First-principles data

Within r2SCAN+rVV10, Hf(0001) on top of Sb₂Te₃(0001) (remark: this method failed a lab check: work of separation) is found to have an interfacial work of separation of 2.25 J/m^2.

Within r2SCAN+rVV10, Pt₃Ge(101) on top of YOF(0001) (remark: this method failed a lab check: work of separation) is found to have an interfacial work of separation of 0.49 J/m^2.

Within r2SCAN+rVV10, a film of Cu(111) on Ta-ended Ta₂N(0001) is found to have an interfacial work of separation of 4.39 J/m^2, a W_ad (capped at 2γ_metal) of 3.71 J/m^2, an equilibrium wetting angle θ_eq of 0 deg and an interface distance d_int of 2.17 Å.

Within r2SCAN+rVV10, C2/c SrAl4O7(100) on Pnnm OsAs2(010) is found to have an interfacial work of separation of 0.75 J/m^2, a shortest film–substrate distance of 2.29 Å and an interfacial dipole energy of -1.06 eV.

Within r2SCAN+rVV10, a film of Na(110) on V₂C(111) is found to have an interfacial work of separation of 1.30 J/m^2, a W_ad (capped at 2γ_metal) of 0.53 J/m^2, an equilibrium wetting angle θ_eq of 0 deg and an interface distance d_int of 1.60 Å.

TaC(100) on top of FeP₂(010) was studied in r2SCAN+rVV10 (remark: this method failed a lab check: work of separation), where its interfacial work of separation equals 1.48 J/m^2.

P63/mmc PtSb(10-10) on I-42m Cu2ZnSiTe4(001) was studied in r2SCAN+rVV10 (remark: this method failed a lab check: work of separation), where its interfacial work of separation equals 0.67 J/m^2.

Within r2SCAN+rVV10, K₂PdCl₆(111) on top of Bi₂Te₃(0001) is found to have an interfacial work of separation of 0.22 J/m^2, a shortest film–substrate distance of 3.44 Å and an interfacial dipole energy of 0.60 eV.

Im-3m Nb(111) on P4/nmm LaOF(101) was studied in r2SCAN+rVV10 (remark: this method failed a lab check: work of separation), where its interfacial work of separation equals 1.25 J/m^2.

body-centered cubic W(110) on top of AlInAs₂(001) [zincblende (100)] was studied in r2SCAN+rVV10 (remark: this method failed a lab check: work of separation), where its interfacial work of separation equals 2.34 J/m^2.

Co₂MnAl(100) on top of Sn(110) was studied in r2SCAN+rVV10, where its interfacial work of separation equals 3.08 J/m^2, its shortest film–substrate distance equals 2.46 Å and its Φ(Co₂MnAl) − Φ(Sn) equals -0.17 eV.

Within r2SCAN+rVV10, BAs(110) on top of HfSe₃(001) is found to have an interfacial work of separation of 0.27 J/m^2, a shortest film–substrate distance of 3.47 Å and an interfacial dipole energy of -0.16 eV.